Computed values

Pt2Ta (Cmcm), -1.5% [100] uniaxial strain; PBEsol; electronic DOS in a window of about ±0.2 eV centered on the Fermi energy 0.427 states/eV per atom; strain energy 4.463 meV atom⁻¹; uniaxial normal stress (compression negative) -6.376 GPa
AuNi (P4/nmm), external pressure of 8 GPa; HSEsol (remark: doubtful: the cells may be in different spin or electronic states, so their differences needn't come from the stated change); electronic DOS in a window of about ±0.2 eV centered on the Fermi energy 0.200 states/eV per atom; spin polarization around the Fermi energy -6.81 %; largest single-site spin moment (m_max) 0.835 Bohr magnetons
ReSnS4 (R3m); LDA; electronic DOS in a window of about ±0.2 eV centered on the Fermi energy 0.393 states/eV per atom
A15 V3Sb (Pm-3n); PBEsol (remark: doubtful: the average over energy may be far from the value at the Fermi level itself, and can even change the other way); electronic DOS in a window of about ±0.2 eV centered on the Fermi energy 0.630 states/eV per atom
Cu2HfTi3 (P4/mmm), using the Sc3HfCu2 cell parameters; optPBE-vdW; electronic DOS in a window of about ±0.2 eV centered on the Fermi energy 1.307 states/eV per atom; spin polarization around the Fermi energy 0.96 %; largest single-site spin moment (m_max) 0.822 Bohr magnetons
Sr2IrNi (R3m); optB88-vdW; electronic DOS in a window of about ±0.2 eV centered on the Fermi energy 1.215 states/eV per atom; mean magnitude of the group velocity on the Fermi surface 2.156 10⁵ m/s
PtRhMo2 (P4/mmm); vdW-DF2; electronic DOS in a window of about ±0.2 eV centered on the Fermi energy 0.855 states/eV per atom; mean magnitude of the group velocity on the Fermi surface 4.124 10⁵ m/s
Pd3Se2 (R32), at 5 GPa; r²SCAN; electronic DOS in a window of about ±0.2 eV centered on the Fermi energy 0.346 states/eV per atom